DFT results

r²SCAN+rVV10 predicts that CaMgAsI (P3m1) has a net magnetic moment μ of 0.00 μB per atom. DFT-HSE06 gives Pb15RhS32 (P1) a volume per atom of 23.9 Å³ per atom.